Task: estimate the r²SCAN+rVV10 result for CsK2As (Fm-3m).
Answer: shear modulus of elasticity 11 GPa and tensile modulus 27 GPa

Task: estimate the r²SCAN result for ZrIrSb (F-43m, #216).
Answer: shear modulus of elasticity 77 GPa and tensile modulus 199 GPa

Task: estimate the r²SCAN result for Fe2Ru4AlGe (R-3m, #166).
Answer: shear modulus of elasticity 127 GPa and tensile modulus 324 GPa

Task: estimate the r²SCAN result for MgCo (P4/nmm, #129).
Answer: shear modulus of elasticity 55 GPa and tensile modulus 132 GPa

Q: What does r²SCAN give for KV2NSe2 (P4/mmm)?
A: The shear modulus of elasticity is 37 GPa and the tensile modulus is 92 GPa.

Task: estimate the r²SCAN result for PtZnSi (F-43m, #216).
Answer: shear modulus of elasticity 14 GPa and tensile modulus 42 GPa

Task: estimate the r²SCAN result for Ti4Mn2InAl (P-4m2, #115).
Answer: shear modulus of elasticity 64 GPa and tensile modulus 159 GPa

Q: What does r²SCAN+rVV10 give for CsKAg4Te2Se (C2/m, #12)?
A: The shear modulus of elasticity is 10 GPa and the tensile modulus is 28 GPa.